Crystal & Case & Method & Remark & Result \\
\hline
amorphous SiO2 with 4.1 OH per nm² & tricarbonyl(1,3-cyclohexadiene)ruthenium adsorbed on a full inhibitor layer of bis(dimethylamino)dimethylsilane (bound by SiMe2(NMe2)2 + H* → SiC4H12N* + C2H7N; 2.1 per nm²), 1.45 nm² cell & transition-state theory on r2SCAN+rVV10 & not checked against measurements; one patch of a glass that a learned potential made; the slab has a lower form; with estimated vibrations & Arrhenius activation energy of molecular desorption (250 °C) 0.62 eV; log10 of the prefactor of molecular desorption in s⁻¹ (250 °C) 18.1; log10 of the rate constant of molecular desorption in s⁻¹ (150 °C) 10.6; log10 of the rate constant of molecular desorption in s⁻¹ (250 °C) 12.1; log10 of the rate constant of molecular desorption in s⁻¹ (350 °C) 13.0 \\
amorphous Si3N4 with 4.3 NH2 and 4.3 NH per nm² & ethanethiol adsorbed, 1.16 nm² cell & transition-state theory on optB88-vdW//r2SCAN+rVV10 & not checked against measurements; one patch of a glass that a learned potential made; the slab has a lower form & Arrhenius activation energy of molecular desorption (250 °C) 0.64 eV; log10 of the rate constant of molecular desorption in s⁻¹ (150 °C) 8.9; log10 of the rate constant of molecular desorption in s⁻¹ (250 °C) 10.3; log10 of the rate constant of molecular desorption in s⁻¹ (350 °C) 11.3; log10 of the rate constant of molecular desorption in s⁻¹ (450 °C) 12.0 \\
amorphous Al2O3 with 7.2 OH per nm² & (dimethylamino)trimethylsilane adsorbed, 1.11 nm² cell & transition-state theory on rev-vdW-DF2//r2SCAN+rVV10 & not checked against measurements; one patch of a glass that a learned potential made; the slab has a lower form & Arrhenius activation energy of molecular desorption (250 °C) 0.88 eV; log10 of the rate constant of molecular desorption in s⁻¹ (150 °C) 9.6; log10 of the rate constant of molecular desorption in s⁻¹ (250 °C) 11.6; log10 of the rate constant of molecular desorption in s⁻¹ (350 °C) 12.9 \\
clean W(110) & MoCl5 adsorbed on a full inhibitor layer of diethyl sulfide (bound by Et2S → C2H5S* + C2H5*; 2.7 per nm²), less one molecule per cell,, surface cell area 1.48 nm² & transition-state theory on optB88-vdW//r2SCAN+rVV10 & not checked against measurements; the inhibitors move aside, over an unknown barrier; with estimated vibrations & Arrhenius activation energy of molecular desorption (400 °C) 5.65 eV; log10 of the rate constant of molecular desorption in s⁻¹ (250 °C) -36.8; log10 of the rate constant of molecular desorption in s⁻¹ (400 °C) -24.6; log10 of the rate constant of molecular desorption in s⁻¹ (550 °C) -16.9 \\